Calculated properties

| Crystal | System | Functional | Remark | Result |
|---|---|---|---|---|
| CH3CCH on the mixed nitrogen/titanium-terminated TiN (100) surface | - | rev-vdW-DF2 | - | shortest interfacial C–N bond, adsorbate C to surface N 1.44 angstrom; shortest interfacial C–Ti bond, adsorbate C to surface Ti 2.18 angstrom; longest carbon-hydrogen bond length in the adsorbate 1.12 angstrom; max. C-C bond length (adsorbate) 1.49 angstrom |
| CO on θ-TaN(0001) carrying a complete NH overlayer in the lattice sites of the next N layer | non-dissociative adsorption, θ = 1.12 nm⁻² | r2SCAN+rVV10 | an idealized termination; a bond of the surface opens | closest bonding distance of adsorbate C to surface N 1.22 angstrom; maximum adsorption-induced C–O bond length change 0.042 angstrom |